DFT results

monoclinic ordered Mg0.5Cd0.25Zn0.25Se0.25S0.75 (Cm) was studied in r2SCAN, where its static k value equals 7.7.

monoclinic NaLiZnGeSe4 (Pc) was studied in r2SCAN, where its static k value equals 8.0.

tetragonal La3O4I (P4/mmm) was studied in PBEsol, where its static k value equals 18.2.

monoclinic ordered KYSe1.5S0.5 (Cm) was studied in PBEsol (remark: doubtful: it relaxed to a cell whose proportions differ from the given one's by over 8%), where its static k value equals 12.7.

rhombohedral AuLaO2 (R-3m) (in the AgLaO2 lattice) was studied in PBEsol, where its static k value equals 13.1.

hexagonal Lu2CN2O2 (P63/mmc) was studied in r2SCAN, where its static k value equals 11.2.

BaSr2Pb3S6 (C2/m) (on the lattice of BaCa2Pb3S6) was studied in PBEsol, where its static k value equals 22.8.

rhombohedral ordered Mg0.5Cd0.5O (R-3m) was studied in r2SCAN, where its static k value equals 14.4.

Within r2SCAN, rhombohedral CsK2Ag3Sb2 (R-3m) (in the RbK2Ag3Sb2 lattice) is found to have a static k value of 11.1.

Within r2SCAN+D3(BJ), cubic NaAg3HfS4 (P-43m) is found to have a static k value of 6.6.

ilmenite-type ZnSiO3 (at p = 2.5 GPa) was studied in r2SCAN+D3(BJ), where its static k value equals 11.6.

Within PBEsol, rhombohedral Ga4AlBN6 (R3) ([0001] axis strained uniaxially by -1%) is found to have a static k value of 10.3.

monoclinic Sn2TaNbO7 (Cm) ([001] axis strained uniaxially by +2%) was studied in PBEsol, where its static k value equals 36.1.

Within r2SCAN, rhombohedral ordered BeMgSe1.5Te0.5 (R3m) ([1-100] axis strained by +2%, remaining dimensions unchanged) is found to have a static k value of 8.9.

Within PBEsol, monoclinic KBiO2 (C2/c) (+3% (010) biaxial strain, out-of-plane dimension fixed) is found to have a static k value of 16.7.

CsAcSeTe (R3m) was studied in PBEsol, where its static k value equals 12.1.